First-principles data

formula; symmetry; system; functional; work function [eV]
YPtAs; P63/mmc; (10-14) surface, ending in PtAs over PtAs and 4 Y; r2SCAN meta-GGA; 3.87